{"compound": "uncoated Cu2O(111) substrate", "system": "ordered monolayer of the thiol C6HF5S (R-SH → RS* + H*, R = pentafluorophenyl, H* on a surface anion), 3.23 molecules per nm², 2 per cell", "method": "r2SCAN+rVV10 on rev-vdW-DF2 geometries", "remark": "not checked against measurements; a non-stoichiometric surface may be more stable; the molecules pull a cation off the surface, and may etch it", "reaction energy per molecule relative to the uncoated surface and gas-phase molecules (negative = favorable) [eV]": -2.46}
{"compound": "pristine α-Al2O3(0001)", "system": "ordered monolayer of the phosphonic acid C11H25O3P (R-PO(OH)2 → RPO3H* + H*, R = undecyl, H* on a surface anion), 2.56 molecules per nm², 1 per cell", "method": "rev-vdW-DF2", "remark": "not checked against measurements; protons moved, so the layer isn't quite the equation's product; includes a rearrangement of the surface", "reaction energy per molecule relative to the uncoated surface and gas-phase molecules (negative = favorable) [eV]": -5.02, "monolayer formation energy per unit area from the uncoated surface and the gas (negative if favourable) [eV/nm²]": -12.8}